Calculated properties

1. Re (P6<sub>3</sub>/mmc, no. 194), F trapped at a vacancy: r2SCAN (remark: not checked against measurements) base-10 logarithm of the number of vacancies per host atom needed to bind half of the fluorine atoms at 100 °C -47.9, base-10 logarithm of the number of vacancies per host atom needed to bind half of the fluorine atoms at 400 °C -26.8, base-10 logarithm of the number of vacancies per host atom needed to bind half of the fluorine atoms at 800 °C -17.0
2. HfC (Fm-3m, no. 225), F trapped at a vacancy of C: r2SCAN+rVV10 on rescaled r2SCAN geometries (remark: not checked against measurements) base-10 logarithm of the number of vacancies per host atom needed to bind half of the fluorine atoms at 100 °C -67.5, base-10 logarithm of the number of vacancies per host atom needed to bind half of the fluorine atoms at 400 °C -37.0, base-10 logarithm of the number of vacancies per host atom needed to bind half of the fluorine atoms at 800 °C -22.9
3. TiC (Fm-3m, no. 225), F trapped at a vacancy of Ti: r2SCAN+rVV10 on rescaled r2SCAN geometries (remark: not checked against measurements; the lone vacancy reconstructs, with host C displaced off the lattice sites) base-10 logarithm of the number of vacancies per host atom needed to bind half of the fluorine atoms at 100 °C -54.2, base-10 logarithm of the number of vacancies per host atom needed to bind half of the fluorine atoms at 400 °C -29.9, base-10 logarithm of the number of vacancies per host atom needed to bind half of the fluorine atoms at 800 °C -18.6
4. WSi<sub>2</sub> (I4/mmm, no. 139), F trapped at a vacancy of Si: PBEsol on rescaled r2SCAN geometries (remark: not checked against measurements) base-10 logarithm of the number of vacancies per host atom needed to bind half of the fluorine atoms at 100 °C -58.4, base-10 logarithm of the number of vacancies per host atom needed to bind half of the fluorine atoms at 400 °C -32.4, base-10 logarithm of the number of vacancies per host atom needed to bind half of the fluorine atoms at 800 °C -20.3
5. VC (Fm-3m, no. 225), F trapped at a vacancy of V: r2SCAN (remark: not checked against measurements; run without spin, though r2SCAN would give the crystal moments; the lone vacancy reconstructs, with host C displaced off the lattice sites) base-10 logarithm of the number of vacancies per host atom needed to bind half of the fluorine atoms at 100 °C -46.3, base-10 logarithm of the number of vacancies per host atom needed to bind half of the fluorine atoms at 400 °C -25.4, base-10 logarithm of the number of vacancies per host atom needed to bind half of the fluorine atoms at 800 °C -15.7